Simulation summary

Crystal & Case & Method & Remark & Result \\
\hline
NH$_{2}$/NH-terminated a-Si$_{3}$N$_{4}$ (4.3 NH$_{2}$ nm⁻², 4.3 NH nm⁻²) & etch step (*N)2SiF2 + H2O(g) → (*N)SiF2(OH) + *NH (H2O breaking the Si-N back bond; once the site has reacted with 1 HF), at the Si that starts bonded to F at 1.59, F at 1.61, N at 1.73 and N at 1.75 Å, whose 1.73 Å bond breaks, 1.16 nm² cell & HSE06-D3(BJ)//r2SCAN+rVV10 & its edge-sharing tetrahedra may be unusually reactive; one patch of a glass that a learned potential made; one site of one small amorphous model; the surface is metastable, as it has a lower form & computed E$_{g}$ of the thin slab with adsorbed products, surface states included 4.70 eV \\
α-cristobalite SiO$_{2}$(101) with a surface fluorine density of 4.9 nm⁻² & etch step (*O)SiF3 + CF2(g) → SiF3-CF2-*O (CF2 inserting into the Si-O back bond; once the site has reacted with 2 HF), 1.63 nm² cell & HSE06-D3(BJ)//r2SCAN+rVV10 & - & computed pre-reaction bandgap of the thin slab with surface states 8.10 eV; slab HOMO energy vs. vacuum before the reaction step -10.12 eV; lowest unoccupied level of the slab relative to the vacuum level before reaction -2.02 eV; computed E$_{g}$ of the thin slab at the TS, surface states included 6.26 eV; computed E$_{g}$ of the thin slab with adsorbed products, surface states included 8.15 eV \\
Si(110):H (1 H per top Si) & etch step (*Si)(*SiH)2SiH + CF3(g) → (*Si)(*SiH)2Si• + CHF3(g) (CF3• taking H), 1.25 nm² cell & HSE06-D3(BJ)//r2SCAN+rVV10 & its k-points omit Γ, so the gap may be too wide & computed pre-reaction bandgap of the thin slab with surface states 2.51 eV; slab HOMO energy vs. vacuum before the reaction step -5.54 eV; lowest unoccupied level of the slab relative to the vacuum level before reaction -3.03 eV; computed E$_{g}$ of the thin slab at the TS, surface states included 2.27 eV; computed thin-slab band gap including surface states after the reaction step and removal of any gaseous product 1.57 eV; slab HOMO energy vs. vacuum after reaction, with any gas-phase product removed -5.28 eV \\